DFT results

## vanadium trialuminide (I4/mmm, #139), pair made of a vanadium vacancy defect and the C interstitial, TiAl3 prototype, Pearson symbol tI8
DFT-r2SCAN results
remark: probably only metastable against splitting into two defects
relaxation volume in a 256-site supercell: 6.1 Å^3
minimum interatomic distance between the defect atom and Al: 1.95 Å
C defect to vacant-site-center distance: 1.85 Å

## Pt (Fm-3m), Pt vacancy at the top of the slip by 1/6[11-2] on (111)
DFT-r2SCAN results
relaxation volume far from the fault: -6.8 Å^3

## argutite (germanium(IV) oxide), Pd dopant on a Ge site, ground-state configuration in each charge state
DFT-r2SCAN results
remark: not checked against measurements
V_rel (q = -1, EF = VBM): 9.5 Å^3
ΔV_rel (q = -1, EF = EC): 1.3 Å^3

## zincblende zinc monosulfide (F-43m, #216), Br interstitial, lowest-energy structure on the migration pathway
DFT-PBEsol results
remark: not checked against measurements
V_rel (q = +1, EF = VBM): 33.3 Å^3
ΔV_rel (q = +1, EF = EC): 42.0 Å^3

## rocksalt tantalum(IV) carbide (Fm-3m, #225), pair made of a Ta vacancy defect and a W dopant on a Ta site, lowest-energy structure on the migration pathway
DFT-r2SCAN results
remark: a rival form or path lies close; not checked against measurements
V_rel: -3.8 Å^3

## 4H-carborundum (P63mc, #186), pair made of a Ti dopant on a Si site and Si on the C site, ground-state configuration in each charge state
DFT-HSE06 results
remark: not checked against measurements
relaxation volume in charge state 0: 18.5 Å^3
biaxial strain coefficient of the formation energy, (001) plane, tensile strain positive, charge state q = 0: -630 meV/%
∂E_form/∂ε for [100] uniaxial loading with free lateral relaxation, tensile strain positive, charge 0: -249 meV/%

## beta-Si3N4 (P63/m), Al on Si's site next to C on N's site, in its lowest form at each charge
DD-r2SCAN results
remark: not checked against measurements
V_rel (q = +1, EF = VBM): 5.8 Å^3
ΔV_rel (q = +1, EF = EC): 8.1 Å^3

## monoclinic hafnium(IV) oxide, pair made of an Y dopant on a Hf site and a Ta dopant on a Hf site, ground-state configuration in each charge state
HSEsol results
remark: not checked against measurements
relaxation volume in charge state 0: 2.9 Å^3
biaxial strain coefficient of the formation energy, (001) plane, tensile strain positive, charge state q = 0: -54 meV/%
∂E_form/∂ε for [100] uniaxial loading with free lateral relaxation, tensile strain positive, charge 0: -19 meV/%

## zincblende zinc telluride, Bi dopant on a Zn site, ground-state configuration in each charge state
DFT-HSE06 results
remark: not checked against measurements
V_rel (q = +1, EF = VBM): 31.8 Å^3
ΔV_rel (q = +1, EF = EC): 49.3 Å^3
sensitivity of the defect formation energy to biaxial tensile strain in the (001) plane, charge state +1, electron chemical potential at the VBM: -87 meV/%
linear coefficient of E_f(ε) for uniaxial stress in the [110] direction, ε > 0 in tension, charge state +1, εF at the VBM: -43 meV/%

## diamond cubic elemental silicon, pair made of the C interstitial and a substitutional Pt impurity, ground-state configuration in each charge state
DFT-r2SCAN results
V_rel (q = -1, EF = VBM): 0.7 Å^3
ΔV_rel (q = -1, EF = EC): 3.5 Å^3
lower bound over defect orientations of the formation energy change per unit tensile biaxial strain in the (001) plane, charge -1, Fermi level at VBM: -141 meV/%
biaxial strain coefficient of the defect formation energy ((001) plane, tensile positive), highest value over all orientations, charge state -1, Fermi energy at the valence-band edge: 265 meV/%
dE_f/dε for uniaxial stress ∥ [110] (ε > 0 in tension, q = -1, EF = E_VBM, min. over orientations): -108 meV/%
max. dE_f/dε over orientations (uniaxial stress ∥ [110], tensile ε > 0, q = -1, EF = E_VBM): 138 meV/%

## zinc-blende ZnSe (F-43m), Cu on Zn's site, in its lowest form at each charge
DD-r2SCAN results
remark: not checked against measurements
V_rel (q = -1, EF = VBM): -4.8 Å^3
ΔV_rel (q = -1, EF = EC): -16.0 Å^3
sensitivity of the defect formation energy to biaxial tensile strain in the (001) plane, charge state -1, electron chemical potential at the VBM: 16 meV/%
linear coefficient of E_f(ε) for uniaxial stress in the [110] direction, ε > 0 in tension, charge state -1, εF at the VBM: 8 meV/%

## alpha-Al2O3 (R-3c), C on O's site next to Y on Al's site, in its lowest form at each charge
DD-r2SCAN results
remark: not checked against measurements
relaxation volume in charge state 0: 18.0 Å^3